When a Zn atom (neighbours O at 1.90, 1.95, 2.01 and 2.06 Å; nearest metal Zn at 2.81 Å; 4.79 Å from the defect) at an O vacancy holding one H (charge 0; as H on metal; the missing O was bonded to 1 In and 2 Zn; nearest metals Zn at 1.6 Å, In at 2.1 Å, In at 2.5 Å, Ga at 3.0 Å and Zn at 3.0 Å) in non-crystalline In–Ga–Zn oxide with [In]:[Ga]:[Zn] = 1:1:4 is calculated with LAK on r²SCAN geometries (remark: a learned potential made the glass; this form is never the stable one in HSE06), the s-like net spin within the atom's PAW radius is 0.003 electrons, the α minus β p-electron population in the atom's PAW sphere is 0.003 electrons and the net spin of d character in the atom's projector augmented-wave sphere is 0.001 electrons.
When a Ga atom (neighbours O at 1.80, 1.84, 1.85 and 1.86 Å; nearest metal In at 2.97 Å; 4.5 Å from the defect) at an O vacancy holding one H (charge 0; as H on metal; the missing O was bonded to 2 Ga and 1 Zn; nearest metals Zn at 1.6 Å, Ga at 1.9 Å, Ga at 2.7 Å, Zn at 2.8 Å and Zn at 3.6 Å) in underdense amorphous InGaZnO<sub>4</sub> of density 5.24 g/cm³ is calculated with HSE06 on r²SCAN geometries (remark: a learned potential made the glass; this form is never the stable one in HSE06), the s-like net spin within the atom's PAW radius is 0.002 electrons, the α minus β p-electron population in the atom's PAW sphere is 0.002 electrons and the net spin of d character in the atom's projector augmented-wave sphere is 0.001 electrons.
We ran HSE06 on r²SCAN geometries on a Zn atom (neighbours O at 1.93, 1.99, 2.00, 2.18 and 2.33 Å; nearest metal Ga at 2.97 Å; 5.13 Å from the defect) at an O vacancy (charge +1; the missing O was bonded to 3 Ga; nearest metals Ga at 1.9 Å, Ga at 2.1 Å, Ga at 2.9 Å, Ga at 3.0 Å and Zn at 3.5 Å) in a-Ga-Zn-O (cation ratio Ga:Zn = 5:1) (remark: a learned potential made the glass; this form is never the stable one in HSE06) and found that its s-like net spin within the atom's PAW radius is 0.003 electrons, its α minus β p-electron population in the atom's PAW sphere is 0.002 electrons and its net spin of d character in the atom's projector augmented-wave sphere is 0.001 electrons.
We ran LAK on r²SCAN geometries on a Zn atom (neighbours O at 1.87, 1.96 and 1.96 Å; nearest metal Zn at 2.91 Å; 2.21 Å from the defect) at an O vacancy holding one H (charge 0; as H on metal; the missing O was bonded to 2 Ga and 2 Zn; nearest metals Ga at 1.7 Å, Ga at 1.9 Å, Zn at 2.2 Å, Zn at 2.4 Å and Zn at 3.5 Å) in a-Ga-Zn-O (cation ratio Ga:Zn = 1:1) (remark: a learned potential made the glass; this form is never the stable one in HSE06) and found that its s-like net spin within the atom's PAW radius is 0.011 electrons, its α minus β p-electron population in the atom's PAW sphere is 0.024 electrons and its net spin of d character in the atom's projector augmented-wave sphere is 0.020 electrons.
We ran HSE06 on r²SCAN geometries on an O atom (neighbours Ga at 1.84 Å (which has 4 O), Ga at 1.85 Å (3 O), Zn at 1.94 Å (4 O); 5.02 Å from the defect) at an O vacancy holding one H (charge 0; as H on metal; the missing O was bonded to 2 In and 2 Zn; nearest metals Zn at 1.8 Å, In at 2.1 Å, Zn at 2.5 Å, In at 2.5 Å and Zn at 3.7 Å) in non-crystalline In–Ga–Zn oxide with [In]:[Ga]:[Zn] = 3:1:1 (remark: a learned potential made the glass; it may ionize in a larger cell; this form is never the stable one in HSE06) and found that its s-like net spin within the atom's PAW radius is 0.011 electrons and its α minus β p-electron population in the atom's PAW sphere is 0.039 electrons.
We ran LAK on r²SCAN geometries on a Zn atom (neighbours O at 1.92, 1.95, 2.05 and 2.15 Å; nearest metal Ga at 2.95 Å; 5.34 Å from the defect) at an O vacancy holding one H (charge 0; as H on metal; the missing O was bonded to 3 Ga; nearest metals Ga at 2.2 Å, Ga at 2.3 Å, Ga at 2.4 Å, Ga at 2.7 Å and Zn at 3.0 Å) in a-Ga-Zn-O (cation ratio Ga:Zn = 2:1) (remark: a learned potential made the glass; this form is never the stable one in HSE06) and found that its s-like net spin within the atom's PAW radius is 0.001 electrons, its α minus β p-electron population in the atom's PAW sphere is 0.000 electrons and its net spin of d character in the atom's projector augmented-wave sphere is 0.000 electrons.
When an O atom (neighbours Ga at 1.83 Å (which has 4 O), Ga at 1.91 Å (5 O), Ga at 2.05 Å (5 O); 2.73 Å from the defect) at an O vacancy holding one H (charge 0; as H on metal; the missing O was bonded to 4 Ga; nearest metals Ga at 1.7 Å, Ga at 2.2 Å, Ga at 2.2 Å, Ga at 2.3 Å and Ga at 3.4 Å) in amorphous Ga<sub>2</sub>O<sub>3</sub> is calculated with DFT (r2SCAN) (remark: a learned potential made the glass; this form is never the stable one in HSE06), the s-like net spin within the atom's PAW radius is 0.010 electrons and the α minus β p-electron population in the atom's PAW sphere is 0.042 electrons.
We ran DFT (r2SCAN) on an In atom (neighbours O at 2.11, 2.11, 2.12, 2.21 and 2.24 Å; nearest metal Ga at 2.97 Å; 4.84 Å from the defect) at an O vacancy with one H 3.3 Å away (charge 0; as H on metal; the missing O was bonded to 1 In, 1 Ga and 1 Zn; the metals nearest to the vacant site are In at 1.7 Å, Zn at 2.1 Å, In at 2.2 Å, Ga at 3.4 Å and In at 3.5 Å) in non-crystalline In–Ga–Zn oxide with [In]:[Ga]:[Zn] = 2:1:2 (remark: a learned potential made the glass; this form is never the stable one in HSE06) and found that its s-like net spin within the atom's PAW radius is 0.002 electrons, its α minus β p-electron population in the atom's PAW sphere is 0.001 electrons and its net spin of d character in the atom's projector augmented-wave sphere is 0.001 electrons.
We ran HSE06 on r²SCAN geometries on an H atom (neighbours Zn at 1.64 Å (which has 2 O), Zn at 1.82 Å (3 O); nearest O at 2.62 and 2.69 Å) at an O vacancy holding one H (charge 0; as H on metal; the missing O was bonded to 4 Zn; nearest metals Zn at 1.5 Å, Zn at 1.6 Å, Zn at 1.8 Å, Zn at 2.4 Å and Zn at 3.5 Å) in a-Ga-Zn-O (cation ratio Ga:Zn = 1:2) (remark: a learned potential made the glass; this form is never the stable one in HSE06) and found that its s-like net spin within the atom's PAW radius is 0.072 electrons.
We ran DFT (r2SCAN) on a Ga atom (neighbours O at 1.84, 1.85 and 1.85 Å; nearest metal Ga at 3.14 Å; 1.63 Å from the defect) with the most spin in its sphere at an O vacancy (charge +1; the missing O was bonded to 1 In and 2 Ga; nearest metals Ga at 1.6 Å, In at 1.8 Å, Ga at 2.6 Å, Ga at 3.3 Å and In at 3.4 Å) in amorphous In-Ga oxide (In:Ga = 1:2) (remark: a learned potential made the glass; this form is never the stable one in HSE06) and found that its s-like net spin within the atom's PAW radius is 0.076 electrons, its α minus β p-electron population in the atom's PAW sphere is 0.099 electrons and its net spin of d character in the atom's projector augmented-wave sphere is 0.008 electrons.
When a Zn atom (neighbours O at 1.95, 1.98, 2.04 and 2.10 Å; nearest metal Zn at 2.85 Å; 3.1 Å from the defect) at an O vacancy with one H 4.7 Å away (charge 0; as H on metal; the missing O was bonded to 1 In and 2 Zn; the metals nearest to the vacant site are In at 1.6 Å, Zn at 2.2 Å, Zn at 2.4 Å, Zn at 3.1 Å and Ga at 3.4 Å) in non-crystalline In–Ga–Zn oxide with [In]:[Ga]:[Zn] = 1:1:2 is calculated with LAK on r²SCAN geometries (remark: a learned potential made the glass; it may ionize in a larger cell; this form is never the stable one in HSE06), the s-like net spin within the atom's PAW radius is 0.001 electrons, the α minus β p-electron population in the atom's PAW sphere is 0.000 electrons and the net spin of d character in the atom's projector augmented-wave sphere is 0.000 electrons.
When an In atom (neighbours O at 2.05, 2.10, 2.12 and 2.16 Å; nearest metal In at 3.13 Å; 2.19 Å from the defect) at an O vacancy (charge +1; the missing O was bonded to 3 In; nearest metals In at 2.2 Å, In at 2.3 Å, In at 2.8 Å, Zn at 3.6 Å and In at 3.7 Å) in non-crystalline In–Ga–Zn oxide with [In]:[Ga]:[Zn] = 10:1:1 is calculated with LAK on r²SCAN geometries (remark: a learned potential made the glass; it may ionize in a larger cell; this form is never the stable one in HSE06), the s-like net spin within the atom's PAW radius is 0.033 electrons, the α minus β p-electron population in the atom's PAW sphere is 0.027 electrons and the net spin of d character in the atom's projector augmented-wave sphere is 0.011 electrons.
We ran HSE06 on r²SCAN geometries on an H atom (neighbours Zn at 1.71 Å (which has 3 O), Zn at 1.73 Å (4 O); nearest O at 2.61 and 2.62 Å) at an O vacancy with one H 2.1 Å away (charge 0; as H on metal; the missing O was bonded to 4 Zn; the metals nearest to the vacant site are Zn at 1.9 Å, Zn at 2.0 Å, Zn at 2.1 Å, Zn at 2.4 Å and Zn at 2.7 Å) in a-In-Zn-O (cation ratio In:Zn = 1:5) (remark: a learned potential made the glass; it may ionize in a larger cell; this form is never the stable one in HSE06) and found that its s-like net spin within the atom's PAW radius is 0.011 electrons.
We ran HSE06 on r²SCAN geometries on an In atom (neighbours O at 2.07, 2.08, 2.09, 2.24, 2.25 and 2.41 Å; nearest metal Ga at 3.09 Å; 7.07 Å from the defect) at an O vacancy holding one H (charge 0; as H on metal; the missing O was bonded to 1 In and 2 Ga; nearest metals Ga at 1.7 Å, In at 2.2 Å, Ga at 2.4 Å, Ga at 3.4 Å and Ga at 3.8 Å) in non-crystalline In–Ga–Zn oxide with [In]:[Ga]:[Zn] = 2:3:1 (remark: a learned potential made the glass; this form is never the stable one in HSE06) and found that its s-like net spin within the atom's PAW radius is 0.002 electrons, its α minus β p-electron population in the atom's PAW sphere is 0.003 electrons and its net spin of d character in the atom's projector augmented-wave sphere is 0.002 electrons.
When an O atom (neighbours Ga at 1.82 Å (which has 3 O), Ga at 1.87 Å (4 O), Ga at 1.91 Å (5 O); 3.06 Å from the defect) at an O vacancy holding one H (charge 0; as H on metal; the missing O was bonded to 1 In and 2 Ga; nearest metals Ga at 1.8 Å, Ga at 2.2 Å, In at 2.2 Å, Ga at 2.9 Å and Ga at 3.3 Å) in a-In-Ga-O (cation ratio In:Ga = 1:5) is calculated with HSE06 on r²SCAN geometries (remark: a learned potential made the glass; it may ionize in a larger cell; this form is never the stable one in HSE06), the s-like net spin within the atom's PAW radius is 0.007 electrons and the α minus β p-electron population in the atom's PAW sphere is 0.036 electrons.
When an In atom (neighbours O at 2.07, 2.12, 2.15, 2.24 and 2.36 Å; nearest metal Ga at 2.97 Å; 2.45 Å from the defect) at an O vacancy holding one H (charge 0; as H on metal; the missing O was bonded to 2 In and 2 Ga; nearest metals In at 1.8 Å, Ga at 2.1 Å, In at 2.5 Å, Ga at 2.9 Å and In at 3.0 Å) in a-In-Ga-O (cation ratio In:Ga = 2:1) is calculated with HSE06 on r²SCAN geometries (remark: a learned potential made the glass; it may ionize in a larger cell; this form is never the stable one in HSE06), the s-like net spin within the atom's PAW radius is 0.041 electrons, the α minus β p-electron population in the atom's PAW sphere is 0.045 electrons and the net spin of d character in the atom's projector augmented-wave sphere is 0.013 electrons.
When a Ga atom (neighbours O at 1.84, 1.89 and 1.95 Å; nearest metal In at 2.97 Å; 1.75 Å from the defect) with the most spin in its sphere at an O vacancy with one H 2.0 Å away (charge 0; as H on metal; the missing O was bonded to 1 In, 1 Ga and 1 Zn; the metals nearest to the vacant site are Ga at 1.7 Å, In at 2.3 Å, Zn at 2.6 Å, Zn at 2.9 Å and Ga at 3.4 Å) in non-crystalline In–Ga–Zn oxide with [In]:[Ga]:[Zn] = 2:1:1 is calculated with LAK on r²SCAN geometries (remark: a learned potential made the glass; this form is never the stable one in HSE06), the s-like net spin within the atom's PAW radius is 0.136 electrons, the α minus β p-electron population in the atom's PAW sphere is 0.122 electrons and the net spin of d character in the atom's projector augmented-wave sphere is -0.002 electrons.
When a Zn atom (neighbours O at 1.95, 2.07 and 2.17 Å; H at 1.65 Å; nearest metal Zn at 2.80 Å; 1.65 Å from the defect) at an O vacancy with one H 2.7 Å away (charge 0; as H on metal; the missing O was bonded to 1 In and 3 Zn; the metals nearest to the vacant site are Zn at 1.9 Å, Zn at 2.0 Å, In at 2.2 Å, Zn at 2.2 Å and Zn at 3.1 Å) in non-crystalline In–Ga–Zn oxide with [In]:[Ga]:[Zn] = 5:1:6 is calculated with LAK on r²SCAN geometries (remark: a learned potential made the glass; it may ionize in a larger cell; this form is never the stable one in HSE06), the s-like net spin within the atom's PAW radius is 0.026 electrons, the α minus β p-electron population in the atom's PAW sphere is 0.039 electrons and the net spin of d character in the atom's projector augmented-wave sphere is 0.006 electrons.
We ran LAK on r²SCAN geometries on a Zn atom (neighbours O at 1.93, 2.07 and 2.17 Å; H at 1.59 Å; nearest metal Ga at 2.72 Å; 1.59 Å from the defect) at an O vacancy with one H 2.3 Å away (charge 0; as H on metal; the missing O was bonded to 1 Ga and 2 Zn; the metals nearest to the vacant site are Ga at 1.7 Å, Zn at 1.8 Å, Zn at 2.2 Å, Zn at 2.6 Å and Ga at 3.2 Å) in non-crystalline In–Ga–Zn oxide with [In]:[Ga]:[Zn] = 1:3:6 (remark: a learned potential made the glass; this form is never the stable one in HSE06) and found that its s-like net spin within the atom's PAW radius is -0.008 electrons, its α minus β p-electron population in the atom's PAW sphere is 0.016 electrons and its net spin of d character in the atom's projector augmented-wave sphere is 0.030 electrons.
When an In atom (neighbours O at 2.08, 2.09, 2.14, 2.20 and 2.23 Å; nearest metal Zn at 2.92 Å; 2.09 Å from the defect) at an O vacancy with one H 2.6 Å away (charge 0; as H on metal; the missing O was bonded to 3 In; the metals nearest to the vacant site are In at 2.0 Å, In at 2.1 Å, In at 2.3 Å, Zn at 3.3 Å and Zn at 3.3 Å) in a-In-Zn-O (cation ratio In:Zn = 5:1) is calculated with HSE06 on r²SCAN geometries (remark: a learned potential made the glass; it may ionize in a larger cell; this form is never the stable one in HSE06), the s-like net spin within the atom's PAW radius is 0.006 electrons, the α minus β p-electron population in the atom's PAW sphere is 0.005 electrons and the net spin of d character in the atom's projector augmented-wave sphere is 0.004 electrons.
When an O atom (neighbours Ga at 1.89 Å (which has 4 O), Ga at 1.91 Å (3 O), In at 2.38 Å (6 O), In at 2.44 Å (7 O); 3.16 Å from the defect) at an O vacancy with one H 2.6 Å away (charge 0; as H on metal; the missing O was bonded to 2 In and 1 Ga; the metals nearest to the vacant site are Ga at 1.9 Å, In at 2.3 Å, In at 2.3 Å, Ga at 3.0 Å and In at 3.4 Å) in amorphous In-Ga oxide (In:Ga = 3:1) is calculated with HSE06 on r²SCAN geometries (remark: a learned potential made the glass; this form is never the stable one in HSE06), the s-like net spin within the atom's PAW radius is 0.005 electrons and the α minus β p-electron population in the atom's PAW sphere is 0.049 electrons.
When a Zn atom (neighbours O at 1.94, 1.95 and 2.00 Å; nearest metal Zn at 2.51 Å; 2.19 Å from the defect) at an O vacancy holding one H (charge 0; as H on metal; the missing O was bonded to 5 Zn; nearest metals Zn at 2.0 Å, Zn at 2.2 Å, Zn at 2.2 Å, Zn at 2.4 Å and Zn at 2.5 Å) in a-Ga-Zn-O (cation ratio Ga:Zn = 1:5) is calculated with LAK on r²SCAN geometries (remark: a learned potential made the glass; it may ionize in a larger cell; this form is never the stable one in HSE06), the s-like net spin within the atom's PAW radius is 0.051 electrons, the α minus β p-electron population in the atom's PAW sphere is 0.046 electrons and the net spin of d character in the atom's projector augmented-wave sphere is 0.015 electrons.
When an O atom (neighbours Zn at 2.00 Å (which has 3 O), Zn at 2.10 Å (4 O), In at 2.12 Å (3 O), In at 2.21 Å (6 O); 2.72 Å from the defect) at an O vacancy holding one H (charge 0; as H on metal; the missing O was bonded to 2 In and 2 Zn; nearest metals In at 1.9 Å, Zn at 2.2 Å, In at 2.3 Å, Zn at 2.3 Å and In at 3.3 Å) in non-crystalline In–Ga–Zn oxide with [In]:[Ga]:[Zn] = 4:2:3 is calculated with DFT (r2SCAN) (remark: a learned potential made the glass; this form is never the stable one in HSE06), the s-like net spin within the atom's PAW radius is 0.004 electrons and the α minus β p-electron population in the atom's PAW sphere is 0.038 electrons.
When a Ga atom (neighbours O at 1.89, 1.91, 1.93 and 2.05 Å; nearest metal Ga at 2.86 Å; 1.9 Å from the defect) with the most spin in its sphere at an O vacancy with one H 2.0 Å away (charge 0; as H on metal; the missing O was bonded to 3 In and 1 Zn; the metals nearest to the vacant site are In at 1.9 Å, Ga at 1.9 Å, In at 2.5 Å, In at 3.0 Å and Zn at 3.0 Å) in amorphous In-Ga-Zn oxide (In:Ga:Zn = 4:1:1) is calculated with DFT (r2SCAN) (remark: a learned potential made the glass; the structure isn't a minimum in HSE06; it may ionize in a larger cell; this form is never the stable one in HSE06), the s-like net spin within the atom's PAW radius is 0.060 electrons, the α minus β p-electron population in the atom's PAW sphere is 0.079 electrons and the net spin of d character in the atom's projector augmented-wave sphere is 0.010 electrons.
We ran DFT (r2SCAN) on an H atom (neighbours Zn at 1.72 Å (which has 3 O), In at 1.87 Å (3 O); nearest O at 2.65 and 2.77 Å) at an O vacancy with one H 3.3 Å away (charge 0; as H on metal; the missing O was bonded to 1 In and 2 Zn; the metals nearest to the vacant site are In at 2.0 Å, In at 2.0 Å, In at 2.6 Å, In at 2.7 Å and In at 3.8 Å) in amorphous In-Zn oxide (In:Zn = 2:1) (remark: a learned potential made the glass; it may ionize in a larger cell; this form is never the stable one in HSE06) and found that its s-like net spin within the atom's PAW radius is 0.031 electrons.